reduced-density amorphous InGaZnO4 (ρ = 5.24 g cm⁻³), Zn atom (bonded to 4 O at 1.87 to 2.13 Å), defect-free quenched configuration #7 by DFT-r2SCAN (remark: such values missed their lab check; a learned potential made the glass; the sign means little, as η is near 1) → quadrupole coupling C_Q of ⁶⁷Zn 28.5 MHz, field-gradient asymmetry η 0.95
amorphous InGaO_x (In/Ga = 1/2), O atom (bonded to 2 In and 2 Ga at 2.02 to 2.33 Å), defect-free quenched configuration #1 by DFT-r2SCAN (remark: such values missed their lab check; a learned potential made the glass; the sign means little, as η is near 1) → quadrupole coupling C_Q of ¹⁷O 2.55 MHz, field-gradient asymmetry η 0.95
gaseous Co(CO)2, name: dicarbonylcobalt by binary-encounter-Bethe (BEB) theory on Hartree-Fock orbitals with an ωB97M-V threshold (remark: not checked against measurements; Hartree-Fock's electronic state may differ from DFT's) → total electron-impact ionization cross section at 50 eV 7.26 Å², total electron-impact ionization cross section at 70 eV 8.09 Å², total electron-impact ionization cross section at 100 eV 8.31 Å², total electron-impact ionization cross section at 200 eV 7.31 Å², total electron-impact ionization cross section at 500 eV 4.76 Å², total electron-impact ionization cross section at 1000 eV 3.03 Å²
surface V_Al on RuAl(110) (CsCl prototype, Al/Ru termination), bulk-terminated surface by RPBE (remark: not checked against measurements; its lowest form is Ru vacancy plus Ru on Al's site; uses lower magnetic states in which it wasn't relaxed) → effective formation energy (against the bulk, stoichiometric crystal at 300 °C) 1.43 eV
5-layer stack of WSe2 in AbA BcB AbA BaB CbC stacking, stacking written from the bottom layer up, anion sites capitalized by r2SCAN+rVV10 → lattice constant (fixed at the lone layer's) 3.303 Å
alpha-Al2O3 (R-3c), C on Al's site next to a vacancy of O, charge 0, spin 1/2, about C1 symmetry, nucleus: Al with 6 O at 1.81 to 2.03 Å, 2.4 Å from the atom with the most spin by DFT-HSE06 (remark: this charge is never the stable one) → quadrupole coupling eQVzz/h of ²⁷Al -3.54 MHz, field-gradient asymmetry η 0.80, net spin on the atom (in its Voronoi cell) 0.004 electrons, net s spin on the atom (in its PAW sphere) 0.002 electrons
a-InGaZnO (In:Ga:Zn = 5:1:6), O atom (bonded to 3 In and 1 Zn; to 2 In and 1 Zn without the defect; 2.79 Å from the defect) at interstitial H (charge -1; as a hydroxyl; nearest metals Zn at 2.1 Å, In at 2.4 Å, Zn at 2.5 Å, Zn at 2.6 Å and Zn at 2.9 Å) by DFT-r2SCAN (remark: not checked against measurements; a learned potential made the glass; the structure isn't a minimum in HSE06; it may ionize in a larger cell; metals trap two of the electrons, and in HSE06 such forms are almost never as stable as charge +1; includes a lasting rearrangement of the glass; without the cell's charged background, about 0.2 eV higher per unit of positive charge; with the core hole its sign may differ) → initial-state O 1s binding-energy shift (relative to its element's mean in the defect-free film) -0.42 eV, initial-state O 1s binding-energy shift (relative to the same atom without the defect) 0.25 eV
monoclinic HfO2 (P21/c), interstitial H, net spin 1 μB at charge 0 and 0 μB at charge -1 by DFT-r2SCAN (remark: one charge is never the lowest (negative U); this method missed its lab check) → transition level above valence band (0/-1) 1.99 eV, transition level below conduction band (0/-1) 2.60 eV
hydroxylated monoclinic ZrO2(-111), with 4.5 bridging OH per nm², carrying the product of Mo(CO)6 → Mo(CO)5* + CO, H2 adsorbed, simulation cell cross-section 1.33 nm² by r2SCAN+rVV10 → shortest distance from the molecule's H to the surface's Zr 2.60 Å, net Bader charge of the adsorbed molecule 0.00 e
gas-phase ion-pair formation e⁻ + GaMe(iBu) → Ga(iBu)⁺ + CH3⁻ + e⁻ by r2SCAN-D4//ωB97X-D3(BJ) (remark: not checked against measurements) → thermochemical threshold energy at 0 K 8.68 eV
CH2C(C)C(C)CH2 adsorbed on Ru(0001) by rev-vdW-DF2 → shortest bond from adsorbate C to surface Ru 1.99 Å, longest C-C bond length within the adsorbate 1.50 Å
bare C54-TiSi2(001), Hf(NO3)4 adsorbed, 1.57 nm² cell by transition-state theory on r2SCAN+rVV10 (remark: not checked against measurements; a lower, reacted state exists; a structure isn't fully relaxed; includes a rearrangement of the surface; the slab has a lower form) → Arrhenius activation energy of molecular desorption (250 °C) 3.85 eV, log10 of the prefactor of molecular desorption in s⁻¹ (250 °C) 19.6, log10 of the rate constant of molecular desorption in s⁻¹ (150 °C) -26.2, log10 of the rate constant of molecular desorption in s⁻¹ (250 °C) -17.4, log10 of the rate constant of molecular desorption in s⁻¹ (350 °C) -11.5, log10 of the rate constant of molecular desorption in s⁻¹ (450 °C) -7.3
B(C3H2O4)(OH)2⁻ (aq), tetrahedral, singlet, ligand bound by 2 carboxyl O; ligand, in any protonation state: malonate by B3LYP-D4/C-PCM with no outer waters → shortest bond length from B to the ligand's carboxyl O 1.517 Å, longest bond length from B to the ligand's carboxyl O 1.534 Å, shortest bond length from B to hydroxide 1.427 Å, longest bond length from B to hydroxide 1.434 Å
BHCl2 on Rh(111) by r2SCAN+rVV10//rev-vdW-DF2 (remark: the same calculation in rev-vdW-DF2 missed its lab check on binding energies; the slab's lower magnetic state isn't used) → harmonic free energy of adsorption at 10 Pa (200 °C) -0.95 eV, harmonic free energy of adsorption at 10 Pa (300 °C) -0.70 eV, harmonic free energy of adsorption at 10 Pa (400 °C) -0.45 eV
Ir (iridium) (Fm-3m), jump of one solute Sn atom into a neighboring Ir vacancy, jump distance 2.72 Å, fractional displacement (0, 0.5, 0.5) by LAK + a wind-force scattering model (remark: the same calculation in r2SCAN missed its lab check; its sign is often wrong in transition metals) → electron-wind coefficient K, the wind's effective charge times the resistivity (negative if pushed along the electron flow) (current along the jump) 66 μΩ cm
near-interface V_O in a Hf0.5Zr0.5O2/SiO2/Si(001) heterostructure, 1.7 Å into the amorphous SiO2 from interface 3, the second interface of SiO2 with Hf0.5Zr0.5O2, at a site bonded to 2 Si by DFT-HSE06 (remark: one site in one model; not converged with the cell's size; this method missed its lab check; includes rebonding) → mass-weighted displacement ΔQ between the charge states (+2/0) 12.3 amu^½ Å
an adlayer of CO on Si-terminated hexagonal MoSi2(10-11), 1.07 nm² cell by RPBE//rev-vdW-DF2 (remark: not checked against measurements) → mean adsorption energy per adsorbate (negative if bound) (0.9 per nm²) -0.96 eV, mean adsorption energy per adsorbate (negative if bound) (3.7 per nm²) -0.72 eV, mean adsorption energy per adsorbate (negative if bound) (5.6 per nm²) -0.57 eV, mean adsorption energy per adsorbate (negative if bound) (7.5 per nm²) -0.45 eV, mean adsorption energy per adsorbate (negative if bound) (9.4 per nm²) -0.31 eV
the aqueous cleavage of the Si-O bond of SiF3-OSiH3 (a cluster model of SiO2) by HF2⁻ with NH4⁺, 3 further explicit waters, etchant at 1 mol/L, its parts already together, an alternative to the lowest path found, associative path by ωB97M-V/C-PCM//B3LYP-D4 (remark: this method missed its lab check) → Gibbs energy barrier at 25 °C (largest rise from the reactants or any minimum reached first) 29.3 kJ/mol
Pt ad-cluster of 4 atoms on Ag(111), most favorable adsorption geometry found, cluster unreacted with the surface by DFT-PBEsol (remark: the same calculation in r2SCAN+rVV10 missed its lab check; rests on an intact structure that is metastable against reacting with the surface) → binding energy per atom against isolated adatoms (positive if bound) 0.74 eV, energy to detach one atom as an isolated adatom 1.12 eV, energy per atom relative to the bulk metal 1.43 eV, energy to split into adsorbed clusters of 2 and 2 atoms 1.51 eV
InMe3 adsorbed on bare GaAs(110), coverage 0.74 per nm², intact by r2SCAN+rVV10 (remark: this method missed its lab check; partly dissociated, with a bond stretched by over 18%; at best metastable, as a reacted form is lower in r2SCAN+rVV10) → adsorption energy (negative if bound) -1.52 eV
O vacancy near the amorphous HfO2/amorphous InGaZn4O7 interface, 1.8 Å into the amorphous HfO2 from interface 1, total charge +2, reaction: H in the O vacancy + H on a nearby anion → the vacancy + H2 by r2SCAN + transition-state theory with a kT/h prefactor (remark: one path at one site in one model; may include a change elsewhere in the stack; not checked against measurements) → log10 of the zero-point-corrected reverse rate per second (at 125 °C) 2.3, log10 of the zero-point-corrected reverse rate per second (at 400 °C) 6.9
dissociation of adsorbed CH3C(CH3)NH into adsorbed CH3C(CH3)N and H on Mo(110) by r2SCAN+rVV10//rev-vdW-DF2 (remark: the same calculation in rev-vdW-DF2 missed its lab check) → activation barrier from the adsorbed reactant 0.63 eV, energy of the transition state relative to the gas-phase reactant -1.66 eV
one absorbed water molecule (undissociated or split into a hydroxyl pair) in an amorphous oxide with cation ratio In:Ga:Zn = 2:1:3, at a site beside a void where it rests at charge 0 as two hydroxyls, with O bonded to Zn at 2.16 Å, In at 2.19 Å, Zn at 2.29 Å, and O bonded to Zn at 2.02 Å, Zn at 2.16 Å, In at 2.16 Å by HSE06 (relaxed in HSE06) (remark: a learned potential made the glass; not checked against measurements, and a related check on crystals missed; one site in one model) → energy as two hydroxyls less that as the whole molecule -1.23 eV
MoCl4/Si2H6 thermal ALD of Mo3Si (MoCl4 dosed first) on Si-terminated Mo3Si(110), doses: 10 Pa for 2 s then 100 Pa for 10 s, with 5 s purges by a mean-field microkinetic model on optB88-vdW//rev-vdW-DF2 (worse than guessing on published processes) (remark: this model missed its lab check; some by-products' volatility is assumed; self-limited growth, off the film's composition) → net Mo growth per cycle (100 °C) 3.2 atoms/nm², net Si growth per cycle (100 °C) 6.4 atoms/nm²
amorphous SiO2 with 1.4 free OH per nm², one impact of a neutral 15 eV Ar atom, incident along the normal, aimed at a point 0.1 Å from the middle of the widest gap between the top atoms, on a line that passes 0.78 Å from O 3.4 Å below the top and 1.48 Å from Si 3.7 Å below the top, slab at 0 K, at the moment of the greatest force on the projectile by RPBE on r2SCAN geometries (remark: not checked against measurements; one trajectory, not a mean; a learned potential made the glass) → potential energy (relative to the slab at rest and the projectile far away) 5.92 eV
gas-phase dissociative ionization e⁻ + MeNO2 → CH2NO2⁺ (rearranged) + H + 2 e⁻, parent molecule: nitromethane by r2SCAN-D4//ωB97X-D3(BJ) → thermochemical threshold energy at 0 K 13.43 eV
clean tungsten (110) surface, MoCl5 adsorbed on a full inhibitor layer of butyltrihydroxysilane (bound by Si(nBu)(OH)3 → SiC4H11O3* + ½ H2; 5.4 per nm²), less one molecule per cell,, 1.48 nm² periodic slab, gas held at 10 Pa by transition-state theory on optB88-vdW//r2SCAN+rVV10 (remark: not checked against measurements; each molecule is taken to wait as the bound ion; the adsorbed precursor is ionized, so this holds only at about one per cell; the reference layer relaxed to a lower form; with estimated vibrations) → log10 of the equilibrium fractional coverage by the intact molecule, ignoring reactions (400 °C) 0.0
gas-phase ion-pair formation e⁻ + ZrCpF → ZrF⁺ + Cp⁻ + e⁻ by B2GP-PLYP-D3(BJ)//ωB97X-D3(BJ) (remark: not checked against measurements) → thermochemical threshold energy at 0 K 9.69 eV
substitutional Si on the Ga site in freestanding GaS monolayer by dielectric-dependent range-separated hybrid r2SCAN (remark: such values missed their lab check) → transition level above valence band (+1/0) 2.97 eV, transition level below conduction band (+1/0) 1.32 eV, transition level relative to the vacuum level (+1/0) -4.36 eV, transition level above valence band (0/-1) 3.14 eV, transition level below conduction band (0/-1) 1.15 eV, transition level relative to the vacuum level (0/-1) -4.19 eV
HfSiO4 (hafnium(IV) silicate) (I41/amd), V_Si-V_O complex, ground-state structure at each charge state q by DD-r2SCAN (remark: not checked against measurements) → relaxation volume (charge -3, Fermi level at the valence band top) 7.8 Å³, relaxation volume (charge -3, Fermi level at the conduction band bottom) -3.8 Å³
Pd (palladium) (Fm-3m), pure shear stress on the (111) plane in the [11-2] direction by DFT-PBEsol (remark: not checked against measurements) → engineering shear strain at the peak stress 17.5 %
ethyl mercaptan adsorbed on the clean (110) surface of tantalum, molecular adsorption, coverage 0.81 nm⁻² by r2SCAN+rVV10 (remark: at best metastable, as a reacted form is lower in r2SCAN+rVV10) → net Bader charge on the adsorbate -0.34 e, work function change on adsorption -0.86 eV